Calculated properties

Compound, System, Theory, Remark, ΔG°(25 °C) [kJ mol⁻¹]
"the aqueous conversion of [CdF(OH)(H2O)3] (distorted trigonal bipyramidal, singlet) to [CdF(OH)(H2O)] (T-shaped, singlet)", balanced by liquid water, PBE0-D3(BJ)/SMD//B3LYP-D4 with no outer waters, not checked against measurements; a structure keeps a stray imaginary mode, 5.4